Computed values

According to ωB97X-D3(BJ), the product complex of the gas-phase abstraction NbH3Cp2 + OH → NbH2Cp2 + H2O (S = 1/2) has a r_Nb–H (bond cleaved in the reaction) of 2.83 Å, a MBO of the Nb–H bond that breaks in the reaction of 0.05, an O–H separation for the bond created by the reaction of 0.98 Å and an O-H Mayer bond order (bond formed by the reaction) of 0.96.

At the ωB97X-D3(BJ) level, the gas-phase ligand exchange NbI5 + BH3 → NbHI4 + BH2I shows a Nb-H distance (new bond, first product) of 1.69 Å, a Mayer's bond order for the new niobium-hydrogen bond in the first-listed product of 0.92, a Hirshfeld charge of Nb in the first product of 0.45 e, a new B–I bond length in the second product of 2.10 Å, a MBO(B–I) for the new bond in the second product of 1.36 and a Hirshfeld atomic charge of B in the second reaction product of 0.12 e.